monoclinic CdZnBe2Te4 [Pc, No. 7] by HSE06 -> mean distance from the Te site to its 4 nearest neighbours 2.598 Å
monoclinic SnIrTe [P21/c, No. 14] by r2SCAN -> mean distance from the Te site to its 4 nearest neighbours 2.704 Å
monoclinic scandium sesquitelluride [C2/c, No. 15] by r2SCAN -> mean distance from the Te site to its 4 nearest neighbours 2.925 Å
monoclinic ZnHg2Cd2Te5 [Cm, No. 8] by r2SCAN -> mean distance from the Te site to its 4 nearest neighbours 2.805 Å
monoclinic MnCaTe2O8 [C2/m, No. 12] by HSE06 (remark: doubtful: the cells may differ in a second way, such as a distortion that only some of them made, so their differences needn't come from the stated change) -> mean distance from the Te site to its 4 nearest neighbours 1.881 Å
monoclinic CdCu2SiTe3Se [Cm, No. 8] by r2SCAN -> mean distance from the Te site to its 4 nearest neighbours 2.631 Å
monoclinic Cu4SiGeTe6 [Cm, No. 8] by r2SCAN -> mean distance from the Te site to its 4 nearest neighbours 2.581 Å
monoclinic SnMnCu2TeSe3 [Cm, No. 8] by r2SCAN -> mean distance from the Te site to its 4 nearest neighbours 2.655 Å